First-principles data

When the (01-15) surface plane of PbMgF6 (space group R-3) is calculated with the study of adsorption in HSE06 (starting from r²SCAN's structures), the CO adsorption energy (HSE06) is -0.47 eV.

When the (11-20) surface plane of NbSBr (space group R3m) is calculated with the study of adsorption in HSE06 (starting from r²SCAN's structures), the CO adsorption energy (HSE06) is -0.89 eV.

We ran the study of adsorption in HSE06 (starting from r²SCAN's structures) on the (01-12) surface plane of CuCoO2 delafossite and found that its CO adsorption energy (HSE06) is -0.81 eV.

When the (01-11) surface plane of La2O2Se (space group P-3m1) is calculated with the study of adsorption in HSE06 (starting from r²SCAN+rVV10's structures), the CO adsorption energy (HSE06) is -0.23 eV.